Simulation summary

Crystal & Symmetry & Theory & Remark & Result & lab value \\
\hline
Pu$_2$YNa$_3$S$_6$ & C2/m & DFT (r2SCAN) & - & electron effective mass 13.00 electron masses & - \\
Zr$_6$C$_3$O$_2$N & C2/m & DFT (r2SCAN) & - & mean Bader basin volume (Zr) 11.9 Å³; mean Bader basin volume (C) 14.0 Å³; mean Bader basin volume (O) 12.3 Å³; mean Bader basin volume (N) 13.4 Å³ & - \\
Ag$_3$Mg$_2$Sc & P4/mmm & DFT (r2SCAN) & - & mean Bader basin volume (Sc) 11.9 Å³; mean Bader basin volume (Mg) 6.4 Å³; mean Bader basin volume (Ag) 29.2 Å³ & - \\
CrMgYS$_4$ & Imma & DFT (r2SCAN) & - & electrons per atom (filled shells, Y 4d) 1.8; electrons per atom (filled shells, Cr 3d) 4.6; band centre from the valence band top (filled shells, Cr 3d) -1.81 eV; electrons per atom (filled shells, S 3p) 4.9; band centre from the valence band top (filled shells, S 3p) -2.10 eV & - \\
C$_{11}$H$_9$F$_3$N$_4$O$_2$ & P$\bar{1}$ & r2SCAN+rVV10 & - & nearest neighbours (H–N) 1.02 Å; nearest neighbours (C–H) 1.08 Å; nearest neighbours (O–N) 1.23 Å; nearest neighbours (C–N) 1.33 Å; nearest neighbours (C–F) 1.34 Å; nearest neighbours (C–C) 1.37 Å & - \\
MgCaNa$_2$F$_6$ & P2$_1$/c & DFT (r2SCAN) & - & formation energy -3.6 eV per atom & - \\
Cr$_2$WTa & Fm$\bar{3}$m & DFT (r2SCAN) & metallic, and in good metals electrons carry most of the heat & bulk over shear modulus 2.45; longitudinal sound speed 5.46 km/s; transverse sound speed 2.81 km/s; mean sound speed 3.15 km/s; Debye temperature 388 K; minimum lattice thermal conductivity 1.1 W/(m K) & - \\
GaPdRuHf & I$\bar{4}$m2 & DFT (r2SCAN) & - & mean interband ε2 from 800 to 2500 nm 18 & - \\
PtPdNiFe & I$\bar{4}$m2 & DFT (r2SCAN) & - & colour CIELAB (L*) 86; colour CIELAB (a*) 0.00; colour CIELAB (b*) 1; colour CIELAB (C*) 1 & - \\
Fe$_2$MgLa$_2$ & Cmmm & DFT (r2SCAN) & - & Curie temperature 1150 K; mean field temperature 1800 K; Curie Weiss temperature 1800 K; magnon bandwidth 879 meV & - \\
AlCu$_2$Yb$_2$ & Immm & DFT (r2SCAN) & - & width of hyperbolic range 0.00 eV; mean interband ε2 from 800 to 2500 nm 54 & - \\
ZnTe & R$\bar{3}$m & r2SCAN+rVV10 & - & hole mass (in the ab plane) 0.95 m_e; hole mass (along c) 0.28 m_e & ZnTe (F-43m): hole mass 0.65 m_e (298 K); ZnTe (zincblende, F-43m): hole mass 0.65 m_e (300 K) \\
CuPd$_3$La$_2$As$_4$ & P$\bar{4}$m2 & DFT (r2SCAN) & - & colour CIELAB (L*) 73; colour CIELAB (a*) -2; colour CIELAB (b*) -2; colour CIELAB (C*) 3 & - \\
AuYGe & P$\bar{6}$2m & DFT (r2SCAN) & - & shear modulus 51.7 GPa; Young's modulus 133 GPa; Poisson ratio 0.28; density 9.72 g/cm³; hydrostatic bulk modulus 101 GPa; universal anisotropy index 0.10 & - \\
PtCoMo$_2$ & Pmmm & DFT (r2SCAN) & - & interband ε2 (3 eV) 27; interband ε2 (5 eV) 11 & - \\
InTlP$_2$S$_6$ & P$\bar{1}$ & r2SCAN + SOC & - & r2SCAN gap with the coupling 2.24 eV & - \\